DFT results

crystal & space group & functional & remark & mixing energy relative to GaAs and GaN in the F$\bar{4}$3m structure [meV per atom] \\
\hline
Ga$_{4}$AsN$_{3}$ & P$\bar{4}$3m, #215 & revPBE & doubtful: it includes the strain energy of another functional's geometry & 285.7 \\
Ga$_{4}$As$_{3}$N & P$\bar{4}$3m, #215 & PBE+D3 & - & 186.0 \\